{"formula": "Mo2WSi6", "case": "film, in (001) orientation,, thickness ≈ 10 Å, indexed as {100} in the underlying tetragonal cell, Nb substituted for the outermost Mo", "xc": "DFT-PBE", "electronic DOS in a window of about ±0.2 eV centered on the Fermi energy [states/eV per atom]": 0.447}
{"formula": "pyrite-type ruthenia", "case": "(001) facet, 4.8 Å thick film", "xc": "RPBE", "electronic DOS in a window of about ±0.2 eV centered on the Fermi energy [states/eV per atom]": 0.572}
{"formula": "B2 AlPt", "sg": "Pm-3m", "case": "(110) facet, 17.3 Å thick film", "xc": "DFT (LDA)", "electronic DOS in a window of about ±0.2 eV centered on the Fermi energy [states/eV per atom]": 0.356}
{"formula": "cobalt metal (Co)", "case": "film, in (0001) orientation,, thickness ≈ 14 Å, Fe substituted for the outermost Co", "xc": "DFT-PBEsol", "electronic DOS in a window of about ±0.2 eV centered on the Fermi energy [states/eV per atom]": 1.103, "spin polarisation in the vicinity of the Fermi level [%]": -59.66, "largest atomic spin magnetic moment [μ_B]": 2.509}